The (110) surface of Mn2CoZn (space group F-43m) (4.0 Å film) was studied in MACE-MPA-0 (machine-learned potential), where its surface energy γ equals 1.5 J/m².

a (001)-oriented tetragonal Zr8Cu surface (space group No. 139) (t_film = 6.3 Å) was studied in DFT-PBEsol, where its surface energy γ equals 1.6 J/m².